First-principles data

With r²SCAN+D3(BJ), we obtain for Hg3SbAs2P3 [P31m] a formation energy of 0.09 eV per atom.
Calculations on ZrTiVN3 [Imm2] with HSE06 hybrid DFT yield a formation energy of -1.51 eV per atom.